Simulation summary

| Formula | Space group | Theory | Result |
|---|---|---|---|
| Tc4Cu3AcO12 | #204 | PBEsol, quasi-harmonic to first order | direction-averaged linear CTE at 300 K from PBEsol 7.8 ppm/K; DFT-PBEsol average linear TEC in the range 300–1000 K 9.1 ppm/K; thermodynamic Gruneisen parameter γ_th from PBEsol at T = 300 K 1.53 |
| ZnKCs3Se3 | #159 | r²SCAN+rVV10 | crystal density 4.11 g/cm3; ΔE vs. competing phases 50 meV per atom; cohesive energy per atom 2.87 eV/atom |